DFT results

formula & symmetry & system & theory & remark & result & experiment \\
\hline
LaPdIn5 & #123 & - & r2SCAN+rVV10 & - & ρ 8.00 g/cm^3; signed distance to the hull of all other phases (positive above) -3 meV/atom; E_coh 3.70 eV/atom; DOS at EF 0.41 per eV per atom & - \\
CuSeCN & #160 & - & r2SCAN meta-GGA & - & magnetic moment per atom 0.00 Bohr magnetons per atom & - \\
YCuTe2 & #10 & (100) facet & r2SCAN meta-GGA & - & ionization potential (IP) 5.05 eV & - \\
Mg15SnSe8S8 & #42 & - & r2SCANh & - & cell volume per atom 24.9 A^3/atom & - \\
MgBeSe2 & #122 & gap: HSE06, wavelength: 589, thickness: 500 & r2SCAN with independent particles and HSE06's gap, at 589 nm & - & index of refraction at λ = 589 nm (if hν is below the direct bandgap) 2.31; Δn at 589 nm (for hν < direct Eg) 0.010 & - \\
Mn3Si2Se6 & #163 & - & r2SCAN+rVV10 & - & magnetic moment per atom 0.45 Bohr magnetons per atom & - \\
Hf3AlB8 & P6/mmm & - & DFT-LDA & - & heat of formation -0.79 eV/atom & - \\
Hf4MnN2 & #63 & neutral vacancy on the N sublattice (V(N)) & r2SCAN meta-GGA & - & change in net magnetic moment per vacancy 0.82 Bohr magnetons & - \\
Nd3NS3 & #62 & (100) facet & HSE06, as a correction to r2SCAN+rVV10 & 4f levels left out & ionisation energy calculated with HSE06 5.22 eV; E_vac − EC (HSE06) 3.31 eV & - \\
TiZn & Fd-3m & - & r2SCAN meta-GGA & - & ρ 6.01 g/cm^3; signed distance to the hull of all other phases (positive above) 89 meV/atom; E_coh 3.25 eV/atom; DOS at EF 0.46 per eV per atom & - \\
LaSbO4 & #14 & neutral vacancy on the Sb sublattice (V(Sb)) & r2SCAN+rVV10 & - & change in net magnetic moment per vacancy 1 Bohr magnetons & - \\
PrNi2Si2 & #139 & (105) facet, non-spin-polarized & r2SCAN meta-GGA & - & surface energy per unit area 1.53 J m⁻² & - \\
Sr6P3N & P21/c & - & an optimally tuned hybrid (PBE-based) & - & short-range HFX fraction αSR (tuned) 24.3 %; mean-square spread of the Wannier orbital chosen for optimal tuning 3.36 Å² & - \\
ScPtIn & P-62m & (11-21) surface & r2SCAN meta-GGA & - & adsorption energy E_ads of H at the r2SCAN level -0.55 eV & - \\
BaCu2GeS4 & P3121 & neutral S vacancy & r2SCAN meta-GGA & - & change in net magnetic moment per vacancy 0.00 Bohr magnetons & - \\
Zr15TiO32 & P1 & - & r2SCAN meta-GGA & - & cell volume per atom 11.7 A^3/atom & - \\
Sn4P3 & #166 & (10-17) facet & r2SCAN+rVV10 & - & surface energy per unit area 0.60 J m⁻² & - \\
(H3O)4HfOsF12 & P-1 & - & r2SCAN+rVV10 & the magnetic order is undecided & maximum local moment m_max 0.99 Bohr magnetons; saturation magnetisation μ_0M_s 0.08 T; magnetic energy difference ΔE = E_other − EFM (lowest-energy other order) 0.0 meV per magnetic atom & - \\
Ca2Bi2Se5 & #164 & - & r2SCAN meta-GGA & - & ρ 5.76 g/cm^3; signed distance to the hull of all other phases (positive above) 14 meV/atom; E_coh 3.63 eV/atom & - \\
Ti2SnN & #194 & - & HSE06 hybrid DFT & - & calculated band gap Eg 0.00 eV & - \\
KSrMnO4 & #19 & - & r2SCAN+U & the magnetic order is undecided & magnetic moment per atom 0.29 Bohr magnetons per atom & - \\
jeppeite (K2Ti6O13) & #12 & (110) facet & r2SCAN meta-GGA & - & surface energy per unit area 0.80 J m⁻² & - \\
MgTi2Si2 & P4/mbm & - & r2SCAN meta-GGA & - & heat of formation -0.50 eV/atom & - \\
Mg2ZnO3 & #71 & - & a fit to the RPA's screening (on r2SCAN's bands) & - & inverse screening length μ 1.47 Å⁻¹ & - \\
CuFeO3 & R-3 & (2-1-13) surface & r2SCAN+U+rVV10 & - & surface energy per unit area 1.68 J m⁻² & - \\
TaN & #189 & - & r2SCAN meta-GGA & - & heat of formation -1.35 eV/atom & TaN (phase not stated): formation enthalpy = -58.2 kcal/mol (298 K) \\
Y2Mo2C3 & #12 & - & DFT (PBEsol) & - & heat of formation -0.42 eV/atom & - \\
Cu2MgSnS4 & #121 & - & derived from HSE06, and from the study of doping limits (r2SCAN+rVV10, against HSE06's band edges) & - & energy difference between the n-type and p-type doping limits 0.66 eV & - \\
ZrOSe & P213 & - & HSE06 hybrid DFT & - & calculated minimum vertical gap between the valence and conduction bands 3.61 eV; ρ 6.27 g/cm^3; signed distance to the hull of all other phases (positive above) 43 meV/atom & - \\
Sc7PI12 & R-3 & - & r2SCAN+rVV10 & - & heat of formation -1.41 eV/atom & - \\
Sc7Ga2Te2 & #44 & - & DFT (PBEsol) & - & heat of formation -0.75 eV/atom & - \\
Bi3SbS6 & #11 & (100) facet & r2SCAN+rVV10 & - & surface energy per unit area 0.28 J m⁻² & - \\